DFT results

PBEsol run on NbMoIr2Co4 (Amm2) finished: formation energy per atom = -0.26 eV/atom
r2SCAN+rVV10 run on InMn2CuS4 (#121) (remark: doubtful: it includes the strain energy of another functional's geometry) finished: formation energy per atom = -0.91 eV/atom
PBEsol run on Ag2ZnPd4 (#71) finished: formation energy per atom = -0.18 eV/atom
r2SCAN+D3(BJ) run on In2S2Se (R-3m) finished: formation energy per atom = -0.75 eV/atom
r2SCAN run on Al4PBiSb2 (#121) finished: formation energy per atom = -0.25 eV/atom
rVV10 run on Ni7W (#187) (remark: doubtful: it includes the strain energy of another functional's geometry) finished: formation energy per atom = 0.01 eV/atom
r2SCAN run on In3CuNiPdY3 (#174) finished: formation energy per atom = -0.67 eV/atom
MACE-MPA-0 (machine-learned potential) run on Ca4AuO5 (I4/m) finished: formation energy per atom = -2.45 eV/atom
r2SCAN run on CdSn2MgTe4 (#10) finished: formation energy per atom = -0.45 eV/atom
AM05 run on Pt9MnHf2 (#123), spins ferromagnetic (remark: doubtful: it includes the strain energy of another functional's geometry) finished: formation energy per atom = -0.85 eV/atom
MACE-MPA-0 (machine-learned potential) run on Mn4Fe8CoNi (C2) finished: formation energy per atom = 0.06 eV/atom
r2SCAN+rVV10 run on Pb5Te2I6 (#12) finished: formation energy per atom = -0.79 eV/atom
HSE06 run on NaBiCl6 (R-3m) finished: formation energy per atom = -0.76 eV/atom
PBEsol run on ZnAgCr4S8 (#216) finished: formation energy per atom = -0.67 eV/atom
r2SCAN+rVV10 run on AgSnGaF6 (P3) finished: formation energy per atom = -2.36 eV/atom
PBEsol run on AgBaPTe4 (#82) (remark: doubtful: it relaxed to a cell whose proportions differ from the given one's by over 8%) finished: formation energy per atom = -0.34 eV/atom